Simulation summary

Ga–P oxidation by H2O2(aq) in GaP modeled as the Ga(OH)2(H2O)-PH2 cluster, 1 explicit waters beyond the reactants, c(etchant) = 1 mol/L, multistep oxidation | r²SCAN-D4/SMD//B3LYP-D4 (remark: this method missed its lab check; the change with temperature is unreliable; B3LYP-D4 and ωB97M-V disagree, so the saddle may be misplaced; the metal has fewer neighbors than in many solids, so may react far more easily than its film; the metal may hold too few waters; ωB97M-V's barriers on metals are below measured ones) | log10 of the Eyring rate constant per bond (s⁻¹) at 80 °C and 1 M etchant 3.8
Al(iPr-amd)(CH3)* → Al(CH3)* + iPr-amd* on Ni2Al3(10-11) (Al-terminated), iPr-amd: N,N'-diisopropylacetamidinate | RPBE//rev-vdW-DF2 (remark: this method puts whole depositions too far uphill) | ΔrE for separately adsorbed species -0.73 eV
interstitial H near the interface of SiO2 on Si(111), 2.0 Å into the amorphous SiO2 from interface 1, bonded to 1 O at charge +1, bonded to 1 Si at charge -1 | hybrid DFT (HSE06) (remark: one site in one model; its rebonding leaves an atom further out short of a bond; the defect moves or rebonds away from this site; its depth differs with its charge; this method missed its lab check) | thermodynamic transition level ε(0/-1) relative to the Si valence band maximum 0.97 eV | EC − Et (0/-1, Si) 0.16 eV | thermodynamic charge-state transition energy (0/-1) measured from the valence band top of amorphous SiO2 4.49 eV | depth of the (0/-1) defect level below the conduction band edge of amorphous SiO2 2.98 eV
amorphous In-Ga oxide (In:Ga = 3:1), H atom (of a hydroxyl; nearest O at 0.982 and 1.82 Å; its O has In at 2.14 Å (which has 6 O), In at 2.24 Å (6 O)) at interstitial H (charge -1; as a hydroxyl; nearest metals In at 2.6 Å, In at 2.6 Å, In at 2.7 Å, In at 2.7 Å and In at 3.1 Å) | HSE06 on r²SCAN geometries (remark: such values missed their lab check, which had only other elements; a learned potential made the glass; metals trap two of the electrons, and in HSE06 such forms are almost never as stable as charge +1; includes a lasting rearrangement of the glass) | NQCC C_Q for ²H 0.240 MHz | asymmetry ηQ of the quadrupole coupling tensor 0.07